Computed values

Q: What does PET-MAD-S 1.6 (machine-learned potential) give for Rb2K3NaF6 (C2) (remark: doubtful: the cell and its end members may not have kept one structure)?
A: The energy of mixing ΔE_mix (reference states: RbNa2F3 and RbK2F3, both in space group Immm) is 15.86 meV/atom.

Task: estimate the LDA result for Rb2KNa3F6 (C2) (remark: doubtful: it includes the strain energy of another functional's geometry).
Answer: energy of mixing ΔE_mix (reference states: RbNa2F3 and RbK2F3, both in space group Immm) 14.05 meV/atom